SnO$_2$ (P42/mnm) doped on the O site at an atomic ratio S/(S+O) of 3.12% (1.7×10²¹ cm⁻³), periodic array of neutral dopants, at the undoped r2SCAN lattice, site symmetry m, no spin-orbit coupling / TASK on r²SCAN geometries (remark: not checked against measurements; another form is close in energy, and other methods may prefer it) / relative conduction band velocity at E$_F$ assuming one electron per dopant (doped over undoped, with the dopant-array band-folding correction) 0.97 / unfolded CB spectral weight at E$_F$ assuming 1 e⁻ per dopant 95 % / S-projected weight of the conduction band at the E$_F$ expected for one electron per dopant 2.2 % / replaced-atom character of the undoped conduction band at the energy corresponding to a filling of one electron per dopant 1.5 %
wurtzite AlN with In on 16.7% of the cation sites, (0001) film at +2% biaxial strain, one quasi-random Al40In8N48 cell / r²SCAN+rVV10 (remark: not checked against measurements) / ε$_⊥$(0) relative to c at fixed strain 8.82 / clamped static relative permittivity along the c axis 10.21
Ru$_2$Al$_3$ (I4/mmm), Os2Al3-type structure, in tension along [001], other stresses relaxed / r2SCAN / dilatation at 15% applied strain in tension 7.9 % / dilatation at 16.2% applied strain in tension 8.7 % / dilatation at 17.5% applied strain in tension 9.8 % / dilatation at 20% applied strain in tension 12.0 %
the reaction CH3C(O)CHCC* → CH2C(O)CHCC* + H* on Si-terminated CoSi2(111) / RPBE//rev-vdW-DF2 (remark: not checked against measurements; the surface itself rearranges) / reaction energy relative to isolated adsorbed species, without coadsorbate interactions 0.93 eV
CrB-type NbB (Cmcm) / PBEsol + Boltzmann transport (remark: the same calculation in r2SCAN missed its lab check) / a-axis phonon-limited resistivity at 673 K 31.1 μΩ-cm / electron-phonon resistivity at 673 K along [010] 22.2 μΩ-cm / ρ$_{ph}$ along the c axis at 673 K 20.6 μΩ-cm / ρ$_{ph}$,avg at 673 K (average over directions) 23.9 μΩ-cm
α-PbO2-type TiO2 with 4 Ta for Ti and 1 Ti vacancy in 12 formula units, lowest arrangement found, stress-free / LDA (remark: the same calculation in r2SCAN+rVV10 missed its lab check; the rutile cell can't hold a distortion that may lower it; these methods wrongly put other TiO2 phases below rutile; the α-PbO2-type cell's phonons weren't tested) / energy difference ΔE relative to the rutile structure -31.8 meV per formula unit
quartz (SiO$_2$) (P3$_2$21), B$_{\mathrm{Si}}$–B$_{\mathrm{Si}}$, charge -1, spin 1/2, about C1 symmetry, nucleus: Si with 4 O at 1.59 to 1.63 Å, 3.42 Å from the atom with the most spin / r²SCAN on HSE06 geometries (remark: the isotropic part lacks core polarization) / Fermi-contact hyperfine coupling a for silicon-29 3.38 MHz / ²⁹Si anisotropic hyperfine parameter b (with A∥ = a + 2b) -0.43 MHz
amorphous indium gallium zinc oxide with an atomic ratio of In:Ga:Zn = 1:3:2, O atom (bonded to 1 In and 2 Ga; to 1 In, 2 Ga and 1 Zn without the defect; 3.78 Å from the defect) at an O vacancy holding one H (charge -1; as H on metal; the missing O was bonded to 2 Ga and 1 Zn; nearest metals Zn at 1.2 Å, Ga at 1.8 Å, Ga at 2.2 Å, Zn at 3.1 Å and Zn at 3.6 Å) / HSE06 on r²SCAN geometries (remark: such values missed their lab check; a learned potential made the glass; metals trap two of the electrons, and in HSE06 such forms are almost never as stable as charge +1; includes a lasting rearrangement of the glass) / ¹⁷O quadrupolar coupling constant C_Q 4.11 MHz
cyclo[CH(SiCl3)CHCHCHCH] adsorbed on Si-terminated C54-TiSi2(111) / RPBE//rev-vdW-DF2 (remark: the same calculation in rev-vdW-DF2 missed its lab check) / E$_{ads}$ (negative if bound) 0.42 eV / formation energy w.r.t. HCl(g) + SiH$_4$(g) + CH$_4$(g) + H$_2$(g) 4.94 eV
surface reaction RuOF_ads → RuF_ads + O_ads on single-crystal Ru(0001) / harmonic transition-state theory on optB88-vdW//rev-vdW-DF2 (remark: the same calculation in rev-vdW-DF2 missed its lab check on barriers) / log10 k$_{fwd}$ (s⁻¹) at 200 °C 10.2 / log10 k$_{fwd}$ (s⁻¹) at 300 °C 10.6 / log10 k$_{fwd}$ (s⁻¹) at 400 °C 11.0 / common logarithm of the rate constant of the back reaction in s⁻¹ per site, at 300 °C and unit coverages 4.0
non-crystalline Ga$_2$O$_3$, O atom (bonded to 3 Ga; 2.59 Å from the defect) at an O vacancy holding two H (charge 0; as two H on metals; the missing O was bonded to 4 Ga; nearest metals Ga at 1.8 Å, Ga at 2.1 Å, Ga at 2.2 Å, Ga at 2.3 Å and Ga at 3.2 Å) / LAK on r²SCAN geometries (remark: such values missed their lab check; a learned potential made the glass) / ¹⁷O quadrupolar coupling constant C_Q 4.48 MHz
SiMe3Cl adsorbed on bare bixbyite In2O3(111), coverage 0.56 per nm², reacted: split into SiC3H9 (on O) and Cl (on In), 1 Si-Cl bond opened / r²SCAN+rVV10 (remark: not checked against measurements; other products may be lower) / energy of reactive adsorption from the gas phase, negative for exothermic adsorption -2.99 eV
Nb-site Mo at the (11-20) 180° domain boundary in R3c LiNbO$_3$, the Y wall, charge +1, defect at (0.5, 0.5, 0.5) of the non-polar parent's rhombohedral cell, one defect per 82 Å² of wall / r²SCAN+rVV10 / d$_{min}$(Mo) at the lowest-energy domain-wall site 1.79 angstrom / Bader charge of Mo at its most stable site at the domain wall 2.88 e / d$_{min}$(Mo) in the preferred domain 1.79 angstrom / Bader atomic charge of Mo in the domain where it is most stable 2.88 e
substrate-free Hf$_{0.5}$Zr$_{0.5}$O$_2$ film with a thickness of 6 cation layers, cut parallel to the (110) plane of the polar Pca21 crystal, polar axis c, Hf and Zr in alternate planes, bare / one-shot HSE06 on r²SCAN+rVV10 orbitals and geometries (remark: this method missed its lab check; the k-mesh can miss a band edge) / IP (bulk VBM, average of both sides) 6.92 eV
zinc-blende Si$_{0.5}$Ge$_{0.5}$ (F-43m), point defect C$_{\mathrm{i}}$, an ordered alloy, net spin 0 μB at charge 0 and 1 μB at charge -1 / HSE06 (remark: from an extrapolated curve; such barriers missed their lab check, and real ones can be far lower) / height of the crossing point above the initial-state minimum in the configuration coordinate diagram, hole capture at q = -1 0.91 eV
Ta-doped Mo(100) (one substitutional dopant, site 1.4 Å below the surface) / r²SCAN+rVV10 on rescaled rev-vdW-DF2 geometries (remark: the same calculation in rev-vdW-DF2 missed its lab check on pure metals) / E$_{sub}$ (Ta replacing Mo, solid Ta and Mo as references) -0.32 eV / energy change on moving the impurity to this site from an equivalent site 4.6 Å below the surface 0.03 eV
gaseous (tert-butyl)tris(dimethylamido)tin (Sn(tBu)(NMe2)3), N atom (bonded to 2 C and Sn; one of 3 alike), isolated molecule / r²SCAN on r²SCAN+rVV10 geometries / Bader atomic charge q(N) in the electronic ground state -1.28 e / Bader charge of N with the core hole (hole charge included) -1.19 e / max–min spread in initial-state N 1s chemical shifts among like atoms 0.08 eV
amorphous In-Zn oxide (In:Zn = 1:2), Zn atom (bonded to 4 O; 3.57 Å from the defect) at an O vacancy holding one H (charge +1; as H on metal; the missing O was bonded to 3 In and 1 Zn; nearest metals Zn at 2.1 Å, In at 2.1 Å, In at 2.6 Å, In at 3.1 Å and In at 3.2 Å) / r2SCAN (remark: not checked against measurements; a learned potential made the glass; without the cell's charged background, about 0.2 eV higher per unit of positive charge; with the core hole its sign may differ) / Zn 1s binding energy shift in the initial-state approximation, relative to the Zn mean in the pristine film -0.21 eV / initial-state ΔBE(Zn 1s) vs. the same atom without the defect -0.04 eV
argutite (GeO$_2$), point defect V$_{\mathrm{Ge}}$, charge -1, spin 1/2, about Cs symmetry, nucleus: Ge with 6 O at 1.73 to 2.03 Å, 2.86 Å from the atom with the most spin / DD-PBE0 on HSE06 geometries (remark: the state is in doubt; the isotropic part lacks core polarization) / a$_{iso}$(⁷³Ge) 3.49 MHz / b(⁷³Ge) (hyperfine tensor with A∥ = a + 2b) 0.13 MHz
Na_i in amorphous La$_2$O$_3$, charge +1, mean over cells / r2SCAN (remark: not checked against measurements; a learned potential made the glass; a lower path may be missing) / barrier to diffuse 10 Å from its lowest-energy site 2.72 eV
gas-phase dissociative electron attachment e⁻ + Sn(NMe2)4 → Sn(NMe2)3⁻ + NMe2 / ωB97M-V//ωB97X-D3(BJ) (remark: not checked against measurements) / minimum energy thermochemically required for the reaction at 0 K 0.12 eV
SnO2 (P42/mnm) with Sb on 4.17% of the Sn sites (1.1×10²¹ cm⁻³), periodic array of neutral dopants, at the undoped r2SCAN lattice, site symmetry mmm / r2SCAN (remark: not checked against measurements) / mean nearest-neighbour distance of antimony 2.008 angstrom / minimum nearest-neighbour distance of Sb 2.005 angstrom / largest distance from Sb to a nearest neighbor 2.010 angstrom / deviation of the antimony position from the ideal site 0.00 angstrom / avg. NN bond length of the replaced host atom (undoped) 2.064 angstrom
Al$_5$Mo (R-3c), r2SCAN structure / PBEsol + Boltzmann transport with a constant mean free path (remark: the same calculation in r2SCAN missed its lab check) / Hall carrier concentration n$_H$ at 295 K (from the magnitude of the mean R$_H$) 1.67 ×10²² cm⁻³ / μ$_H$(295 K) per nm of mean free path 1.74 cm²/(V s)
monoclinic ZrO$_2$(010) sandwiched between TiN(001) electrodes with an excess of 5.5 O atoms/nm², N atom (bonded to 5 Ti at 2.07 to 2.13 Å; 2.2 Å into the electrode from the electrode's outer plane) in a stack / r²SCAN ΔSCF (remark: atoms' shifts narrowly missed their lab check; one small model of the interface) / N 1s binding energy relative to the Fermi level, calibrated to one measured line 396.81 eV / E$_B$(N 1s) − mean E$_B$(N 1s, electrode interior) -0.37 eV